Simulation summary

With r2SCAN ΔSCF on r2SCAN+rVV10 geometries, we obtain for a C atom (bonded to O and Ru) of intact adsorbed tricarbonyl(1,3-cyclohexadiene)ruthenium on clean (111) surface of copper (coverage 1.14 per nm²) (remark: its lab check passed, but had no case like this; at best metastable, as a reacted form is lower) a core-level C 1s binding energy (from the Fermi level, calibrated to one measured line) of 286.70 eV.
With r2SCAN-D4//ωB97X-D3(BJ), we obtain for the gas-phase dissociative ionization e⁻ + ZrCp2Cl → ZrCpCl⁺ + Cp + 2 e⁻ (remark: not checked against measurements) a thermochemical threshold energy at 0 K of 10.70 eV.
With LAK on r2SCAN geometries, we obtain for a Ga atom (bonded to 4 O; 3.34 Å from the defect) at interstitial H (charge -1; as a hydroxyl; nearest metals Ga at 2.4 Å, In at 2.5 Å, Ga at 3.0 Å, In at 3.3 Å and Ga at 3.3 Å) in a-InGaZnO (In:Ga:Zn = 1:2:1) (remark: such values missed their lab check; a learned potential made the glass; metals trap two of the electrons, and in HSE06 such forms are almost never as stable as charge +1; includes a lasting rearrangement of the glass) a quadrupole coupling C_Q of ⁷¹Ga of 14.7 MHz.
Calculations on a suspended (110)-oriented film, 3.04 nm in thickness, of AlNi (Pm-3m) (15 atomic layers, with 8.6 F atoms/nm² adsorbed in an ordered layer on the top face) with RPBE on rescaled r2SCAN geometries yield a density of states at the Fermi level (per atom of the conductor) of 0.448 states/(eV atom).